With RPBE//rev-vdW-DF2, we obtain for Ni(CH2CHCH2)(CH2CHCH)/δ-Ni2Si(100) (Ni-terminated, axes b < a < c) (remark: the same calculation in rev-vdW-DF2 missed its lab check) a formation energy w.r.t. Ni(s) + CH4(g) + H2(g) of 6.91 eV. Calculations on the gas-phase reaction HfEtCl3 → HfEtCl2 + Cl with a collision-limit estimate on r²SCAN-D4//PBE0-D3(BJ) (remark: not checked against measurements) yield a log10 of the upper limit to the high-pressure-limit rate constant (s⁻¹) at 200 °C of -40.7, a log10 of the upper limit to the high-pressure-limit rate constant (s⁻¹) at 300 °C of -30.6 and a log10 of the upper limit to the high-pressure-limit rate constant (s⁻¹) at 400 °C of -23.5. With HSE06 on r²SCAN geometries, we obtain for an In atom (bonded to 6 O at 2.10 to 2.30 Å) in amorphous InGaZnO4 (cooled at 270 K/ps) (defect-free, quenched sample 3) (remark: such values missed their lab check, which had only other elements; a learned potential made the glass) a ¹¹⁵In NQCC (C_Q) of -101 MHz. With ωB97M-V//r²SCAN+rVV10, we obtain for H2O adsorbed on dried amorphous SiO2, with strained, exposed Si and 1.4 free OH per nm² (coverage 0.69 per nm², reacted: split into OH (on Si) and H (on O), 1 O-H bond opened) (remark: the same calculation in r2SCAN+rVV10 missed its lab check; one small patch, and a learned potential made the glass; the surface is metastable, as it has a lower form; other products may be lower) an energy of reactive adsorption from the gas phase, negative for exothermic adsorption of -1.94 eV. Calculations on the etch step HCl(g) → Cl (on 1 Ga) + H (on 1 F) (HCl splitting its H-Cl bond, starting over Ga and O) on fluorinated β-Ga2O3(010), with 2.9 terminal F and 8.7 bridging F per nm² (supercell cross-section 1.37 nm²) with HSE06-D3(BJ)//r²SCAN+rVV10 (remark: the surface is metastable, as it has a lower form) yield a calculated pre-reaction bandgap of the thin slab with surface states of 4.51 eV, a position of the slab's highest filled level prior to reaction, with the vacuum level set to zero of -9.85 eV and a lowest unoccupied level of the slab relative to the vacuum level before reaction of -5.34 eV. Calculations on the polar o-phase of HfO2 (Pca2₁) (monodomain (011) film at a biaxial strain of -3%, Voigt axes set with 1 on the long axis and 3 on the polarization vector counted from the fluorite structure) with r²SCAN (remark: not checked against measurements) yield an elastic stiffness coefficient c11 (Voigt notation) of 483 GPa, an elastic stiffness coefficient c22 (Voigt notation) of 466 GPa, an elastic stiffness coefficient c33 (Voigt notation) of 436 GPa, an elastic stiffness coefficient c23 (Voigt notation) of 158 GPa, an elastic stiffness coefficient c13 (Voigt notation) of 155 GPa and an elastic stiffness coefficient c12 (Voigt notation) of 199 GPa. Calculations on HfCp(NMe2)3 adsorbed on bare monoclinic ZrO2(-111) (coverage 0.75 per nm², intact) with r²SCAN+rVV10 yield a shortest bond from adsorbate C to surface Zr of 2.88 Å, a shortest bond from adsorbate Hf to surface O of 2.17 Å, a shortest bond from adsorbate N to surface Zr of 2.33 Å, a shortest bond from adsorbate H to surface Zr of 2.34 Å, a largest change in Hf–N bond distance upon adsorption of 0.323 Å and a largest change in Hf–C bond distance upon adsorption of 0.061 Å. Calculations on a surface Ni atom (bonded to 6 Al and 4 Ni, and to Mo of the adsorbate; 0.2 Å below the adsorbate-free surface's top heavy atom) beside reacted MoOCl4 (split into Cl3MoO (on Al and Ni) and Cl (on Al and Ni)) on clean NiAl(110) (1.08 nm⁻² coverage) with r²SCAN ΔSCF on r²SCAN+rVV10 geometries (remark: its lab check passed, but had no case like this; other products may be lower) yield a Ni 2p3/2 core-level binding energy (CLBE, Fermi-level reference, aligned to one measured peak) of 853.36 eV, a ΔBE(Ni 2p3/2) vs. the substrate peak of 0.48 eV, an initial-state Ni 2p3/2 chemical shift referenced to the substrate signal of 0.63 eV and a Ni 2p3/2 XPS shift due to final-state effects, measured from the substrate's own peak of -0.15 eV.